Computed values

orthorhombic barium orthosilicate in #62, Sb_Si, 1 out of 4 / DFT-PBEsol / total spin moment per cell: 1 μB / maximum site-projected spin moment: 0.225 μB
CaAuAs in P-6m2, (11-20) surface, 15.2 Å film / DFT-r2SCAN / density of states within about 0.2 eV of the Fermi energy: 0.234 states/eV per atom
MoPd12 in #204 / DFT-HSE06 (remark: doubtful: it includes the strain energy of another functional's geometry) / ΔEf: 0.0 eV per atom
Ru2NiB2 in P4/mbm, Cu substituting for Ru, 1 in 16 / optB86b-vdW / density of states within about 0.4 eV of the Fermi energy: 0.643 states/eV per atom
Y2NiF8 in C2/m / DFT-HSE06 / mean atomic volume: 13 Å3/atom
Pd2AuBi4 (10-11) surface in #166, 3.9-Å-thick slab / r2SCAN+SOC (remark: doubtful: it includes the strain energy of another functional's geometry) / surface energy γ: 0.3 J m⁻²
Sr2AgGe2 (010) surface in #12, 9.3-Å-thick slab / r2SCAN+D3(BJ) / surface energy γ: 1.1 J m⁻²
W2S3Te in #10 / r2SCAN+D3(BJ) / mean atomic volume: 20 Å3/atom